According to MACE-MPA-0 (machine-learned potential), orthorhombic MnPt<sub>5</sub> [Cmmm] has a lowest zone-centre optic mode frequency (negative when imaginary) of 85.61 cm⁻¹.

According to GGA-PBEsol, rhombohedral Ru<sub>2</sub>W<sub>3</sub> [R-3m] has a lowest zone-centre optic mode frequency (negative when imaginary) of 29.67 cm⁻¹.